[optB88-vdW//r2SCAN+rVV10] methylated amorphous SiO2 with 2.8 Si-CH3/nm² and 1.4 OH/nm² (model of SiOCH), dicarbonyl(cyclopentadienyl)(ethyl)ruthenium adsorbed on a full inhibitor layer of bis(dimethylamino)dimethylsilane (bound by SiMe2(NMe2)2 + H* → SiC4H12N* + C2H7N; 0.7 per nm²), A = 1.45 nm² per cell (remark: not checked against measurements; one patch of a glass that a learned potential made; the slab may have a lower form): molecular adsorption energy (negative if bound) = -0.88 eV
[r2SCAN+rVV10] bare TiN(100), tricarbonyl(trimethylenemethane)ruthenium adsorbed on a full inhibitor layer of CF3COOH (bound by CF3COOH → C2O2F3* + ½ H2; 5.6 per nm²), 1.78 nm² cell (remark: not checked against measurements; its electronic state is in doubt): molecular adsorption energy (negative if bound) = -0.30 eV
[optB88-vdW//r2SCAN+rVV10] amorphous Si3N4 surface with 4.3 NH2 nm⁻² and 4.3 NH nm⁻², tricarbonyl(trimethylenemethane)ruthenium adsorbed on a full inhibitor layer of acetic acid (bound by AcOH + NH2* → C2H3O2* + NH3; 4.3 per nm²), less one molecule per cell,, A = 1.16 nm² per cell (remark: not checked against measurements; one patch of a glass that a learned potential made; the slab has a lower form): molecular adsorption energy (negative if bound) = -0.84 eV
[optB88-vdW//r2SCAN+rVV10] bare Ru(0001), tetrakis(dimethylamido)hafnium adsorbed on a full inhibitor layer of HCOOH (bound by HCOOH → CHO2* + ½ H2; 7.6 per nm²), 1.57 nm² cell (remark: not checked against measurements): molecular adsorption energy (negative if bound) = -1.11 eV